Simulation summary

formula & space group & system & method & remark & result \\
\hline
interstitial H at an asymmetric Σ75 (3 -4 0)/(2 -11 10) GB in fcc Cu, 52.2° & - & site no. 137 of 151 in order of increasing energy from a machine-learning potential, 1.04 solutes per nm² & GGA-PBEsol & not checked against measurements & segregation energy from its most stable site in bulk Cu (negative if bound) 0.24 eV \\
gaseous tris(trimethylsilyl)antimony (Sb(SiMe3)3) & - & C atom (bonded to 3 H and Si; one of 9 alike), free gas-phase molecule & RPBE ΔSCF on r2SCAN+rVV10 geometries & its lab check passed, but lacked some of these elements & core-level C 1s binding energy (from the vacuum level, calibrated to one measured line) 289.50 eV; core-level C 1s binding-energy shift (relative to C bonded to 4 H in gaseous CH4) -1.34 eV \\
Mg dopant on the Hf site at the 180° (010) domain wall in orthorhombic Pca2_1 Hf$_{0.5}$Zr$_{0.5}$O$_{2}$ & - & opposite sign of tetragonal distortion in the two domains, no polar-layer offset, local Pbca structure, cations layered along [001], defect of charge -2 at fractional coordinates (0, 0, 0) of the paraelectric parent, wall area 53 Å² per defect, oxygen crosses the cation plane as the wall moves & HSE06 on r2SCAN+rVV10 geometries & not checked against measurements & barrier for the same area of wall without the defect 0.849 eV \\
gaseous GaI⁻ & - & doublet, anion of: gallium monoiodide & ωB97X-D3(BJ) & - & Ga-I distance 2.734 Å \\
Al(N(CH3)2)3* + RuCl4* → Al(N(CH3)2)3Cl* + RuCl3* on the Al-terminated RuAl(100) surface & - & - & harmonic transition-state theory on optB88-vdW//rev-vdW-DF2 & the same calculation in rev-vdW-DF2 missed its lab check on barriers; the barrier may be too low, as DFT didn't follow the whole path; a lower minimum lies just before the saddle; only an estimate, as no saddle converged & log10 of the forward rate constant in s⁻¹ (200 °C, per site at unit coverages) 10.4; log10 of the forward rate constant in s⁻¹ (300 °C, per site at unit coverages) 10.9; log10 of the forward rate constant in s⁻¹ (400 °C, per site at unit coverages) 11.3 \\
titanium(III) nitride & Fm-3m & $\mathrm{H_{i}}$, p(H$_{2}$) = 1 bar, compound formation neglected & r2SCAN+rVV10 on rescaled r2SCAN geometries & not checked against measurements & log10 of the solubility in H atoms per host atom (100 °C) -36.8; log10 of the solubility in H atoms per host atom (400 °C) -22.0; log10 of the solubility in H atoms per host atom (800 °C) -15.1 \\
a-Al$_{2}$O$_{3}$ (7.2 OH/nm²) & - & Mo(CO)6 adsorbed on a full inhibitor layer of bis(dimethylamino)dimethylsilane (bound by SiMe2(NMe2)2 + H* → SiC4H12N* + C2H7N; 1.8 per nm²), less one molecule per cell,, 1.11 nm² surface unit cell & optB88-vdW//r2SCAN+rVV10 & not checked against measurements; one patch of a glass that a learned potential made; the slab has a lower form & molecular adsorption energy (negative if bound) -0.93 eV \\
amorphous In-Ga-Zn oxide (In:Ga:Zn = 1:3:2) & - & Ga atom (bonded to 4 O; 2.16 Å from the defect) at an O vacancy (charge +2; the missing O was bonded to 1 In and 2 Ga; nearest metals Ga at 2.2 Å, In at 2.6 Å, Ga at 3.0 Å, Zn at 3.4 Å and In at 3.5 Å) & HSE06 on r2SCAN geometries & such values missed their lab check; a learned potential made the glass; includes a lasting rearrangement of the glass & quadrupole coupling C_Q of ⁷¹Ga 14.2 MHz \\
Si–O cleavage by HF at SiF$_{2}$-O in the SiF$_{2}$O(SiH$_{2}$O) ring (strained-SiO$_{2}$ cluster model, aqueous) & - & 3 extra explicit H2O, [etchant] = 1 M, associative alternative to the lowest pathway found & LC-ωPBE-D3(BJ)/SMD//B3LYP-D4 & this method missed its lab check; rough, as a constrained structure stands in for a saddle & Gibbs energy barrier at 25 °C (largest rise from the reactants or any minimum reached first) 38.4 kJ/mol \\
O-covered Mo(110) (0.50 ML, threefold sites, 2×1) & - & surface Mo atom (bonded to 2 O and 10 Mo, and to O of the adsorbate; 1.1 Å below the adsorbate-free surface's top heavy atom) beside the adsorbed product of the step H2O → OH* + H* (H2O dissociates at a bond to H), surface coverage 0.89 nm⁻² & PBEsol ΔSCF on r2SCAN+rVV10 geometries & the product may have lower forms & core-level Mo 3d5/2 binding energy (from the Fermi level, calibrated to one measured line) 228.36 eV; core-level Mo 3d5/2 binding-energy shift (relative to the substrate's own line) 0.46 eV \\
non-crystalline Ga-Zn oxide of metal composition Ga:Zn = 1:5 & - & Zn atom (neighbours O at 1.94, 1.96 and 1.98 Å; H at 1.72 and 1.82 Å; nearest metal Ga at 3.05 Å; 1.72 Å from the defect) at an O vacancy holding two H (charge +1; as two H on metals; the missing O was bonded to 2 Ga and 1 Zn; nearest metals Ga at 1.7 Å, Zn at 1.8 Å, Ga at 2.9 Å, Zn at 3.5 Å and Zn at 3.5 Å) & HSE06 on r2SCAN geometries & a learned potential made the glass; this form is never the stable one in HSE06 & net s spin on the atom (in its PAW sphere) -0.015 electrons; net p spin on the atom (in its PAW sphere) -0.003 electrons; net d spin on the atom (in its PAW sphere) 0.084 electrons \\
amorphous InGaZnO_x (In/Ga/Zn molar ratio 2/2/1) & - & O atom (bonded to 2 Ga and 2 Zn; 3.06 Å from the defect) at interstitial H (charge -1; as a hydroxyl; nearest metals Zn at 2.3 Å, Zn at 2.4 Å, Ga at 2.7 Å, Zn at 2.7 Å and Ga at 2.7 Å) & r²SCAN & such values missed their lab check; a learned potential made the glass; the structure isn't a minimum in HSE06; metals trap two of the electrons, and in HSE06 such forms are almost never as stable as charge +1 & quadrupole coupling C_Q of ¹⁷O -3.24 MHz; field-gradient asymmetry η 0.66 \\
yttrium-doped wurtzite Al$_{0.67}$Sc$_{0.33}$N (8.33% of cation sites) & - & +2% biaxially strained (0001) film, disorder represented by a single Al$_{28}$Sc$_{16}$Y$_{4}$N$_{48}$ SQS, concerted polarization flip through the flat-layered hexagonal structure & HSE06 on r2SCAN+rVV10 geometries & not checked against measurements & switching barrier 115.9 meV per formula unit \\
SiClOC(CH$_{3}$)(CHC(CH$_{3}$)(O))(ads) → acac(ads) + SiCl(ads) on NiSi(111) (Ni/Si-terminated) & - & acac: acetylacetonate & optB88-vdW//rev-vdW-DF2 & the same calculation in rev-vdW-DF2 missed its lab check; the barrier may be too low, as DFT didn't follow the whole path & activation barrier from the adsorbed reactant 0.62 eV \\
diamond cubic elemental silicon & Fd-3m & $\mathrm{B_{Si}}$-$\mathrm{Ga_{Si}}$ associate, charge -1, spin 1/2, about C3v symmetry, nucleus: Si with 4 Si at 2.36 Å, 6.47 Å from the atom with the most spin, mean of 3 alike & r2SCAN on HSE06 geometries & probably depends on the cell's size; the isotropic part lacks core polarization & isotropic ²⁹Si hyperfine coupling a -3.66 MHz; axial ²⁹Si hyperfine coupling b (A∥ = a + 2b) -1.78 MHz \\
beta′-AgZn & Pm-3m & - & LAK & not checked against measurements & Fermi surface area summed over both spins 37.2 Å⁻²; mean Fermi velocity 15.6 ×10⁵ m/s; density of states at the Fermi level 0.232 states/(eV atom) \\
a free-standing (001) film of 6 cation layers cut from polar orthorhombic (Pca21) HfO2 & - & polar axis c, 1×2 cell, with 2 × (OH⁻ added on the positive face and H⁺ added on the negative face), doped with 1 La for Hf and 1 interstitial H per 52 Å² cell, dopants in the middle layers & r2SCAN+rVV10 & not checked against measurements; sensitive to the arrangement of H; its sign can depend on which middle layer the dopants took & change on doping in the vacuum-level step (polarization's positive face minus polarization's negative face) -1.16 eV \\
gas-phase reaction Rh(allyl)(cod) + NH3 → Rh(NH2)(cod) + propene & - & cod: 1,5-cyclooctadiene & ωB97M-V//PBE0-D3(BJ) & not checked against measurements; the saddle lies below the separated products; the barrier from the reactants' complex may be much higher & activation enthalpy at 298 K (one step, from separated reactants) 80.9 kJ/mol; Gibbs energy of activation at 298 K and 1 bar (one step, from separated reactants) 128 kJ/mol; Gibbs energy of activation at 500 K and 1 bar (one step, from separated reactants) 160 kJ/mol; Gibbs energy of activation at 700 K and 1 bar (one step, from separated reactants) 192 kJ/mol \\
the aqueous cleavage of the Si-O bond of Si(OH)3-OSn(OH)3 (a cluster model of a silicate of Sn) by F⁻ & - & 3 further explicit waters, etchant at 1 mol/L, associative path & LC-ωPBE-D3(BJ)/SMD//B3LYP-D4 & this method missed its lab check; includes the metal's uptake of water; the metal may hold too few waters; forms with a further bridge, which can be much lower, were left out & Gibbs energy of the product complex relative to the separated reactants (25 °C) -30.1 kJ/mol \\
gas-phase oxidative addition Pt(acac)2 + Si2H6 → Pt(SiH3)2(acac)2 & - & acac: acetylacetonate & transition-state theory with Eckart tunneling on ωB97M-V//ωB97X-D3(BJ) & this method missed its lab check on rates; may be far slower at low pressure & log10 of the reaction probability per collision (100 °C, high-pressure limit) -19.4; log10 of the reaction probability per collision (200 °C, high-pressure limit) -16.3; log10 of the reaction probability per collision (300 °C, high-pressure limit) -14.3; log10 of the reaction probability per collision (400 °C, high-pressure limit) -12.9 \\
a-Ta$_{2}$O$_{5}$ (4.7 OH/nm²) & - & reaction C5H7O2* + H2 → Hacac + H* at a full inhibitor layer of acetylacetone (enol) (bound by Hacac + OH* → C5H7O2* + H2O; 3.1 per nm²), 1.27 nm² supercell, gas pressure 10 Pa & transition-state theory on r2SCAN+rVV10 & this method missed its lab check on layers' densities and losses; one patch of a glass that a learned potential made; the slab has a lower form & log10 of the rate constant of desorption of the gaseous product in s⁻¹ (250 °C) 8.5; log10 of the reaction probability per collision (250 °C) -17.5 \\
the aqueous cleavage of the Si-H bond of Si(GeH3)3-H (a cluster model of SiGe) by F⁻ & - & 3 further explicit waters, etchant at 1 mol/L, associative path & r2SCAN-D4/SMD//B3LYP-D4 & this method missed its lab check; the change with temperature is unreliable & log10 of the Eyring rate per bond in s⁻¹ (80 °C, 1 mol/L of etchant) -5.1 \\
gas-phase ion-pair formation e⁻ + GeCl2(NEt2) → GeCl(NEt2)⁺ + Cl⁻ + e⁻ & - & - & r2SCAN-D4//ωB97X-D3(BJ) & not checked against measurements & thermochemical threshold energy at 0 K 6.60 eV \\
an isolated pair of neutral S and Au atoms & - & lowest electronic state found, relative to the separate atoms & scalar-relativistic Hartree-Fock & not checked against measurements & interaction energy (1.3 Å apart) 34.52 eV; interaction energy (1.4 Å apart) 21.73 eV; interaction energy (1.5 Å apart) 13.35 eV; interaction energy (1.6 Å apart) 7.861 eV; interaction energy (1.8 Å apart) 2.015 eV; interaction energy (2 Å apart) -0.268 eV \\